r2SCAN+rVV10 predicts that the band of the antisymmetric deformation of CH3 bonded to Si (6 modes per cell) at the reacting site before the step O-SiMe3* + InMe3 → O-InMe2* + SiMe4 (earlier: SiMe3(NMe2) binds at O-H and loses NMe2 as HNMe2) on α-cristobalite SiO2(101) slab bearing 4.9 single silanols (≡Si-OH) per square nanometer of surface (1.6 nm² cell) (remark: not checked against measurements) has an integrated IR absorption intensity per cell, polarised along the surface normal of 9.0 km/mol.
GGA-PBEsol predicts that the band of the rock of CH3 bonded to N (mixed with the antisymmetric N-C stretch of CH3 bonded to N; the 3rd highest in wavenumber of 3 such; 6 modes per cell) at the reacting site after the step Ti(NMe2)4 → Ti(NMe2)3* + NMe2* on clean Ru(0001) (1.0 nm² cell) (remark: not checked against measurements; the product may have lower forms) has an integrated IR absorption intensity per cell, polarised along the surface normal of 1.1 km/mol.
GGA-PBEsol gives the band of the rock of CH3 bonded to Si (mixed with the antisymmetric Si-C stretch of CH3 bonded to Si; the 2nd highest in wavenumber of 3 such; one mode per cell) at the reacting site after the step SiMe3Cl → SiMe3* + Cl* on unpassivated Si(100) reconstructed into asymmetric dimers with p(2×2) periodicity (1.2 nm² cell) (remark: not checked against measurements; the product may have lower forms) an integrated IR absorption intensity per cell, polarised along the surface normal of 0.6 km/mol.
GGA-PBEsol gives the band of the O-H stretch of hydrogen-bonded OH bonded to two Hf (the higher in wavenumber of 2 such; one mode per cell) at the reacting site before the step O-H* + O-MoO2Cl* → (O)2MoO2* + HCl (earlier: MoO2Cl2 binds at O-H and loses Cl as HCl) on hydroxylated monoclinic HfO2(-111), with 2.3 terminal OH and 2.3 bridging OH per nm² (1.3 nm² cell) (remark: not checked against measurements; other bonds also changed, which the equation doesn't show) an integrated IR absorption intensity per cell, polarised along the surface normal of 26 km/mol.
r2SCAN+rVV10 gives the band of the bend of OH bonded to two Zn (mixed with the bend of OH bonded to Ga; the higher in wavenumber of 2 such; one mode per cell) at the reacting site after the step O-H* + O-ZnEt* → (O)2Zn* + C2H6 (earlier: ZnEt2 binds at O-H and loses Et as C2H6) on amorphous InGaZnO4 surface with 6.9 OH groups per nm² (1.2 nm² cell) (remark: not checked against measurements; one small patch, and a learned potential made the glass; the product may have lower forms) an integrated IR absorption intensity per cell, polarised along the surface normal of 3.4 km/mol.